First-principles data

rev-vdW-DF2 predicts that an ordered monolayer of the thiol C11H24S (R-SH → RS* + ½ H2, R = undecyl) on bare Co(0001) (5.44 molecules per nm², 2 per cell) (remark: not checked against measurements; uncertain by about 0.2 μB) has a change in the ferromagnetic slab's spin moment on coating of -0.5 μB per molecule.